When the loss of one H atom from adsorbed CH3C(O)NCH2 to the Ru(10-15) surface, leaving CH3C(O)NCH* and H* is calculated with rev-vdW-DF2, the C-H distance in the transition state (breaking bond) is 1.61 Å, the magnitude of the transition state's imaginary frequency (rigid slab) is 806 cm-1, the net Bader charge on the adsorbate in the transition state is -0.82 e and the zero-point correction to the forward barrier is -0.14 eV.